First-principles data

With transition-state theory on rev-vdW-DF2//r2SCAN+rVV10, we obtain for the reaction O-H* + AlCl3 → O-AlCl2* + HCl on methylated a-SiO$_2$ (SiOCH model) with 2.8 Si-CH$_3$ and 1.4 OH per nm² (lateral cell area 1.45 nm², under 10 Pa of gas) (remark: this method missed its lab check on sticking probabilities; a lower path may exist; one patch of a glass that a learned potential made; the slab may have a lower form) a log10 of the site-normalized net reaction rate in s⁻¹ at 150 °C, with competing channels neglected of 4.3, a log10 of the site-normalized net reaction rate in s⁻¹ at 250 °C, with competing channels neglected of 4.3, a log10 of the site-normalized net reaction rate in s⁻¹ at 350 °C, with competing channels neglected of 4.1 and a log10 of the site-normalized net reaction rate in s⁻¹ at 450 °C, with competing channels neglected of 3.8.